Calculated properties

Within DD-PBE0 on HSE06 geometries, Nb incorporated on the Hf sublattice neighboring an O monovacancy (Nb(Hf)–V(O)) in m-HfO2 (charge -1, spin 1, on the O site with 4 Hf at a mean 2.20 Å, about C1 symmetry, nucleus: Hf with 6 O at 2.00 to 2.27 Å, 3.28 Å from the atom with the most spin) is found to have a net spin within the atom's Voronoi cell of -0.006 electrons.